{"compound": "Pd-Pt-Al compound Pd5PtAl2", "space_group": "I4/mmm", "method": "r2SCAN+rVV10", "remark": "doubtful: it includes the strain energy of another functional's geometry", "energy of mixing from Pt3Al and Pd3Al in the Pm-3m structure [meV/atom]": -4.510}
{"compound": "Pd-Pt-Al compound PdPt2Al", "space_group": "P4/mmm", "method": "r2SCAN+rVV10", "remark": "doubtful: it includes the strain energy of another functional's geometry", "energy of mixing from Pt3Al and Pd3Al in the Pm-3m structure [meV/atom]": -4.584}